Simulation summary

[PBEsol] ScInO₃ (space group C2/m, monoclinic), (1 0 0) surface, 11.5 Å slab: electron affinity (EA) = 4.4 eV
[PBEsol] SnBiSbS₄, V_S (q = 0) (next to 3 Bi) in a sheet, 28-atom host supercell: electron affinity (EA) = 5.0 eV
[LDA] YSc₂InN₄ (space group I4/mmm, tetragonal), (1 0 0) surface, 4.6 Å slab: electron affinity (EA) = 2.7 eV
[PBE] HfSnO4 (space group Pnc2), (010) surface, 4.9 Å film: electron affinity (EA) = 5.4 eV
[BLYP] InGa₂AsSb₂ (space group P3m1, trigonal), (112̄0) surface, 4.4 Å slab: electron affinity (EA) = 3.4 eV
[PBE] TiO₂(B) (space group C2/m, monoclinic), (0 0 1) surface, 12.7 Å slab: electron affinity (EA) = 4.4 eV; vs expt.: TiO2 (rutile, P42/mnm): electron affinity = 3.9 eV (approximate)
[HSE06@PBE] InS (space group C2/m, monoclinic), two-dimensional (2D) nanosheet, 1L: electron affinity (EA) = 3.5 eV
[PBEsol] In₅PAs₄ (space group R3m, rhombohedral), (112̄0) surface, 6.4 Å slab: electron affinity (EA) = 4.6 eV
[LDA] Pt3SSe5, P substituting for S in a sheet, 1 in 4 (remark: doubtful): electron affinity (EA) = 5.5 eV
[WC+SOC] GaAs, (1 1 0) surface, 12.2 Å slab: electron affinity (EA) = 4.1 eV; vs expt.: electron affinity = 4.07 eV (single crystal, (110) face, photoelectric threshold minus gap)
[LDA] Cd₃SeTe₂ (space group Imm2, orthorhombic), (0 1 0) surface, 6.7 Å slab: electron affinity (EA) = 4.1 eV
[HSE06@PBE] ZnWO4 (space group P2/c), (001) surface, 10.0 Å film: electron affinity (EA) = 3.8 eV